First-principles data

Li2RhP2 in Cmce, orthorhombic by r²SCAN => highest zone-centre vibrational wavenumber excluding the longitudinal-optical (LO) shift 489 cm^-1, lowest optical phonon frequency -30 cm^-1
CaNiBN in P4/nmm by r²SCAN => highest zone-centre vibrational wavenumber excluding the longitudinal-optical (LO) shift 1271 cm^-1, lowest optical phonon frequency 143 cm^-1, phonon ω_rms 456 cm^-1
ScNbBeSi in Amm2, orthorhombic by r²SCAN => highest zone-centre vibrational wavenumber excluding the longitudinal-optical (LO) shift 595 cm^-1, lowest optical phonon frequency 211 cm^-1, phonon ω_rms 334 cm^-1
CaMg4Pb2Ge in P4/mmm by r²SCAN => highest zone-centre vibrational wavenumber excluding the longitudinal-optical (LO) shift 257 cm^-1, lowest optical phonon frequency 22 cm^-1, in-phase vibration frequency of Ca and its periodic replicas 88 cm^-1
rhombohedral potassium iodate by r²SCAN => highest zone-centre vibrational wavenumber excluding the longitudinal-optical (LO) shift 746 cm^-1, wavenumber of the most intense Raman band in the 120–400 cm⁻¹ region 161 cm^-1, dS/dΩ of the strongest Raman line within 120–400 cm⁻¹ 68.5 10⁻⁹ per cm and steradian, Raman efficiency summed over all non-longitudinal modes between 120 and 400 cm⁻¹ 162.1 10⁻⁹ per cm and steradian, Raman area ratio A_peak/A_total (strongest peak within 120–400 cm⁻¹ over full spectrum) 2 %
Zr4CN3 in R-3m by r²SCAN => highest zone-centre vibrational wavenumber excluding the longitudinal-optical (LO) shift 593 cm^-1, lowest optical phonon frequency 121 cm^-1, phonon ω_rms 371 cm^-1
NaLi3FeH6 in R-3m, rhombohedral by r²SCAN => highest zone-centre vibrational wavenumber excluding the longitudinal-optical (LO) shift 1659 cm^-1, frequency of the most intense IR-active mode 1476 cm^-1, fraction of the total IR intensity in the strongest line 54 %, band strength A of the most intense infrared absorption 3884 km/mol per formula unit, volume-normalized sum of all IR mode intensities 70.48 km/mol per Å³
Sr3HfBi5 in P6_3/mcm, hexagonal by r2SCAN+rVV10 => highest zone-centre vibrational wavenumber excluding the longitudinal-optical (LO) shift 147 cm^-1
LiSr2CuH6 in Fm-3m by r2SCAN+rVV10 => highest zone-centre vibrational wavenumber excluding the longitudinal-optical (LO) shift 1272 cm^-1, frequency of the most intense IR-active mode 558 cm^-1, fraction of the total IR intensity in the strongest line 87 %, band strength A of the most intense infrared absorption 17504 km/mol per formula unit, volume-normalized sum of all IR mode intensities 188.51 km/mol per Å³
SeO2 in Pmc21 by r²SCAN => highest zone-centre vibrational wavenumber excluding the longitudinal-optical (LO) shift 936 cm^-1, wavenumber of the most intense Raman band in the 120–400 cm⁻¹ region 246 cm^-1, dS/dΩ of the strongest Raman line within 120–400 cm⁻¹ 259.5 10⁻⁹ per cm and steradian, Raman efficiency summed over all non-longitudinal modes between 120 and 400 cm⁻¹ 1025.2 10⁻⁹ per cm and steradian, Raman area ratio A_peak/A_total (strongest peak within 120–400 cm⁻¹ over full spectrum) 11 %
CaGaAsF in R-3m by r²SCAN => highest zone-centre vibrational wavenumber excluding the longitudinal-optical (LO) shift 315 cm^-1, fraction of the total IR intensity in the strongest line 36 %, band strength A of the most intense infrared absorption 566 km/mol per formula unit, volume-normalized sum of all IR mode intensities 20.46 km/mol per Å³
RbPtTl4Te2 in P4/mmm, tetragonal by r2SCAN+rVV10 => highest zone-centre vibrational wavenumber excluding the longitudinal-optical (LO) shift 115 cm^-1, lowest optical phonon frequency 27 cm^-1, in-phase vibration frequency of Rb and its periodic replicas 55 cm^-1